Calculated properties

The etch step (*N)2(*NH)SiH + HF(g) + H2O(g) → (*N)2(*NH)SiF + H2(g) + H2O(g) (HF replacing H, with H2O as the proton's relay) on β-Si₃N₄(0001) surface with 6.0 NH₂ groups and 6.0 NH groups per nm² (1.50 nm² cell) was studied in r2SCAN+rVV10, where its highest occupied eigenvalue of the reacted slab, referenced to the vacuum level, with no gas-phase products present equals -4.42 eV, its lowest unoccupied orbital energy ε_LUMO of the slab relative to E_vac (post-step, any volatile product removed) equals -0.57 eV and its outward surface dipole change per cell from before to after the step, with any gas-phase product removed equals -0.08 e Å.
Within r2SCAN+rVV10, an inhibitor layer of (tert-butyl)(dimethylamino)dimethylsilane (bound by SiMe2(tBu)(NMe2) + H* → SiC6H15* + C2H7N) on amorphous SiO₂ with 4.1 OH per 100 Å² of surface (1.45 nm² cell, 0.7 molecules per nm²) (remark: one patch of a glass that a learned potential made; the slab has a lower form) is found to have a HOMO level of the slab relative to vacuum of -6.67 eV and a LUMO energy of the slab relative to the vacuum level of -1.70 eV.
The etch step (*Ge)(*GeH)2GeF + HF(g) + NH3(g) → (*Ge)(*GeH)GeF2 + *GeH2 + NH3(g) (HF breaking the Ge-Ge chain bond, with NH3 as the proton's relay) on H-covered Ge(110) with one adatom bound to each topmost Ge (1.36 nm² cell) was studied in r2SCAN+rVV10 (remark: its k-points omit Γ, so the gap may be too wide), where its energy of the highest occupied state of the initial slab, referenced to vacuum equals -5.18 eV, its E_LUMO (slab, before reaction, vs. vacuum) equals -3.05 eV and its highest occupied eigenvalue of the reacted slab, referenced to the vacuum level, with no gas-phase products present equals -5.27 eV.
clean Si(100)-p(2×2) with buckled dimers (1.18 nm² cell) was studied in HSE06//r2SCAN+rVV10, where its slab VBM vs. vacuum equals -5.50 eV and its CBM of the slab vs. vacuum equals -4.79 eV.